Simulation summary

[MACE-MPA-0 (machine-learned potential)] GeSn3O8 (Pmmm, #47): enthalpy of formation = -1.77 eV atom⁻¹
[GGA-PBE] WMoO6 (Amm2, #38), +1.12% shear strain between [010] and [001]: calculated E_gap = 1.50 eV